First-principles data

HgGa4As4Se (space group R3m); r2SCAN+rVV10; theoretical band-gap energy 0.56 eV
tetragonal In2TeS4 (space group I-4); HSE06; theoretical band-gap energy 0.50 eV
Sc2TiO5 (space group Cmc21); DD-RSH-CAM; theoretical band-gap energy 6.55 eV
triclinic Li6Sn2O7 (space group P-1); HSE06; theoretical band-gap energy 4.64 eV
perovskite NaSbO3 (space group Pnma); HSE06; theoretical band-gap energy 3.02 eV [measured: NaSbO3 (ilmenite, R-3): band gap = 3.6 eV]
cubic Li4ScF7 (space group F-43m); HSE06; theoretical band-gap energy 9.63 eV
hexagonal BI3 (boron triiodide) (space group P63/m); evGW0; theoretical band-gap energy 4.96 eV
Mg3P2 (space group P-3m1); HSE06; theoretical band-gap energy 1.86 eV [measured: Mg3P2 (Ia-3): band gap = 1.6 eV (approximate value)]
B20 cobalt monosilicide (space group P213); r2SCAN; theoretical band-gap energy 0.00 eV
orthorhombic MgAl2SiN4 (space group Pmn21); DD-r2SCANH; theoretical band-gap energy 6.72 eV
MnFe3Ga (space group P21/m); r2SCAN; theoretical band-gap energy 0.00 eV
triclinic C2S7Cl6 (space group P-1); HSE06; theoretical band-gap energy 3.88 eV
monoclinic K3SiTe3 (space group C2/m); r2SCAN; theoretical band-gap energy 2.19 eV
tetragonal Ca2Zn7Al (space group P-4m2); PBEsol; theoretical band-gap energy 0.00 eV
anti-Ruddlesden-Popper Sr4Sb2O (space group I4/mmm); GW (G₀W₀@HSE06); theoretical band-gap energy 2.13 eV
γ-lithium aluminum oxide; r2SCAN; theoretical band-gap energy 5.50 eV